Calculations on a Mn(Si) center in zinc blende silicon carbide (M_tot = 2 μ_B at q = +1, M_tot = 3 μ_B at q = 0) with HSE06 + one-dimensional multiphonon theory (remark: the carrier changes its orbital on the way; from an extrapolated curve; other routes probably dominate; such values missed their lab check badly, and real capture can be far faster) yield a direct multiphonon capture cross-section at 300 K (electron capture at charge +1) of 1.7e-16 cm², a direct multiphonon capture cross-section at 150 K (electron capture at charge +1) of 2.3e-16 cm², a direct multiphonon capture cross-section at 450 K (electron capture at charge +1) of 2e-16 cm², a direct multiphonon capture coefficient at 300 K (electron capture at charge +1) of 3.6e-09 cm³/s and an activation energy of the capture cross-section near 300 K (electron capture at charge +1) of 0.00 eV.
With HISS + one-dimensional multiphonon theory with HSE06 coupling, we obtain for the N(Si)-C(i) complex in diamond cubic silicon (Fd-3m) (M_tot = 1 μ_B at q = 0, M_tot = 0 μ_B at q = -1) (remark: such values missed their lab check badly, and real capture can be far faster) a direct multiphonon capture cross-section at 300 K (electron capture at charge 0) of 1.7e-14 cm².
With r2SCAN + one-dimensional multiphonon theory with HSE06 coupling, we obtain for the S(O)-V(O) complex in monoclinic hafnia (at O sites with 3 Hf neighbors (average 2.08 Å) and 3 Hf neighbors (average 2.08 Å), spin moment 0 μB in the +2 charge state and 1 μB in the +1 charge state, with the +1 charge state in a metastable structure) (remark: it has rearranged away from the named sites; from an extrapolated curve; near or past the s-wave limit, so it only shows fast capture; depends on where the coupling is taken; such values missed their lab check badly, and real capture can be far faster) a direct multiphonon capture cross-section at 300 K (electron capture at charge +2) of 1.6e-13 cm².
With r2SCAN + one-dimensional multiphonon theory with HSE06 coupling, we obtain for Ru on Ti's site in rutile TiO2 (P42/mnm) (net spin 2 μB at charge +2 and 3 μB at charge +1) (remark: depends on the cell's size; other routes probably dominate; such values missed their lab check badly, and real capture can be far faster) a direct multiphonon capture cross-section at 300 K (electron capture at charge +2) of 1.1e-24 cm².
Calculations on the Al(Ga)-V(Zn) complex in IGZO (P2/m) (cation-ordered structure, total magnetic moment 1 μB for q = +1 and 0 μB for q = 0) with HISS + one-dimensional multiphonon theory with HSE06 coupling (remark: one charge is never the lowest (negative U); from an extrapolated curve; such values missed their lab check badly, and real capture can be far faster) yield a direct multiphonon capture cross-section at 300 K (hole capture at charge 0) of 7.1e-15 cm².
Calculations on a Re(Al) center in sapphire (aluminum oxide) (M_tot = 1 μ_B at q = -1, M_tot = 0 μ_B at q = -2) with HISS + one-dimensional multiphonon theory with HSE06 coupling (remark: such values missed their lab check badly, and real capture can be far faster) yield a direct multiphonon capture cross-section at 300 K (electron capture at charge -1) of 1.1e-18 cm².